Simulation summary

HfZrO4 (Pc), C on O's site next to F on O's site, polar orthorhombic phase, Hf and Zr in alternate (001) planes, charge -2, spin 1/2, on the O site with 1 Hf and 2 Zr at a mean 2.11 Å and the O site with 2 Hf and 2 Zr at a mean 2.19 Å, about C1 symmetry, nucleus: Zr with 6 O at 2.11 to 2.43 Å and 1 F at 2.14 Å, with the most spin by r2SCAN on HSE06 geometries (remark: not checked against measurements) → ⁹¹Zr nuclear quadrupole coupling constant (NQCC) 20.7 MHz
the reaction Rh(acac)* + O* → Rh(CH3C(O)CHC(CH2)O)* + OH* on Rh(100), acac: acetylacetonate by harmonic transition-state theory on rev-vdW-DF2 (remark: this method missed its lab check on barriers) → log10 of the site-normalized forward rate constant in s⁻¹ at unit coverages, 200 °C 2.2, log10 of the site-normalized forward rate constant in s⁻¹ at unit coverages, 300 °C 4.0, log10 of the site-normalized forward rate constant in s⁻¹ at unit coverages, 400 °C 5.3, log10(k$_{rev}$/s⁻¹) at 300 °C, per site at unit coverages 0.9
acid hydrolysis of the Si-C bond of SiF$_3$-CH$_2$NH$_2$ by H$_3$O⁺ in water (cluster model of an as-deposited or plasma-treated low-k film), 3 extra explicit H2O, [etchant] = 1 M, associative pathway by ωB97M-V/SMD//B3LYP-D4 (remark: this method missed its lab check) → Gibbs free energy of association of the separated reactants into the reactant complex at 25 °C -14.8 kJ/mol, Gibbs energy of the first transition state relative to the separated reactants (2 Si-O bonds form, 25 °C) 0.3 kJ/mol, ΔG of the adduct intermediate with respect to the separate reactants at 25 °C -34.4 kJ/mol, relative free energy of TS2 at 25 °C (Si-C cleavage and H transfer, separated reactants taken as zero) 84.4 kJ/mol, relative free energy of the product complex (PC) at 25 °C, with the sum of the isolated reactants set to zero -138.7 kJ/mol
H loss from SiH$_2$Cl$_2$* to give SiHCl$_2$* and H* on the Si-terminated (112) facet of tetragonal-phase WSi$_2$ already carrying 8.0 Cl adatoms per nm², surface cell area 1.24 nm² by optB88-vdW//rev-vdW-DF2 (remark: the same calculation in rev-vdW-DF2 missed its lab check on clean surfaces' barriers; the surface itself rearranges; the layer rearranges into a lower form than its reference; the layer has a lower arrangement that the search missed; counts from the reactant's rearranged layer; the top may be too high, as its layer is in a higher form than the reactant's; may include a further rebuilding of the surface) → forward activation barrier from the adsorbed reactant 2.23 eV
loss of one H atom from adsorbed HCOOH to the Mo(110) surface, leaving HCOO* and H*, at an iodine precoverage of 5.3 atoms per nm², surface cell area 1.12 nm² by harmonic transition-state theory on RPBE//rev-vdW-DF2 (remark: the layer rearranges into a higher form than its reference, and a lower one may exist) → log10(k$_{rev}$/s⁻¹) at 300 °C, per site at unit coverages 0.7
the gas-phase oxidative addition Ru(dmbd)(CO)2 + GeH4 → RuH(GeH3)(dmbd)(CO)2, dmbd: 2,3-dimethylbutadiene by ωB97X-D3(BJ) (remark: the bond is only partly broken in the product) → Ge···H distance for the cleaved bond in the product 2.03 angstrom, Mayer bond order of the broken Ge-H bond in the product 0.24, new Ru–Ge bond length in the product 2.48 angstrom, Mayer bond index for the Ru-Ge bond formed in the product 0.73, new Ru–H bond length in the product 1.63 angstrom, Mayer bond index for the Ru-H bond formed in the product 0.64
gaseous SiCl3(hmds), name: (bis(trimethylsilyl)amino)trichlorosilane by binary-encounter-Bethe (BEB) theory on G0W0 levels//ωB97X-D3(BJ) (remark: not checked against measurements) → Maxwellian electron-impact ionization rate coefficient at T$_e$ = 2 eV 7.2e-16 m³/s, Maxwellian electron-impact ionization rate coefficient at T$_e$ = 3 eV 7e-15 m³/s, Maxwellian electron-impact ionization rate coefficient at T$_e$ = 5 eV 5.1e-14 m³/s, Maxwellian electron-impact ionization rate coefficient at T$_e$ = 10 eV 2.8e-13 m³/s
reaction Ni(CH2CHCH2)(Cp)* → Ni(CH2CHCH2)* + (Cp)* on Ni-terminated δ-Ni2Si(100) (axes b < a < c) precovered with 4.8 I per nm², surface cell area 1.05 nm² by optB88-vdW//rev-vdW-DF2 (remark: the same calculation in rev-vdW-DF2 missed its lab check on clean surfaces' barriers; the layer rearranges into a higher form than its reference, and a lower one may exist; it binds differently on the clean surface) → transition-state energy relative to that on the clean surface, both referenced to the gas phase 2.89 eV